DFT results

Au5Ta(1 0 0) surface (No. 12), 17.9 Å film | r2SCAN+SOC | density of states N(E) averaged over approximately E_F ± 0.2 eV 0.436 states/eV per atom